The band of the O-C stretch of CH3 bonded to O (2 modes per cell) at the reacting site after the step O-H* + SiPh(OMe)3 → O-SiPh(OMe)2* + MeOH on α-cristobalite SiO2(101) with 4.9 single silanols per nm² (1.6 nm² cell) was studied in GGA-PBEsol (remark: not checked against measurements; another conformer than in r2SCAN+rVV10; the product may have lower forms; rough, from few k-points), where its per-cell infrared absorption intensity summed over x and y in the surface plane equals 430 km/mol.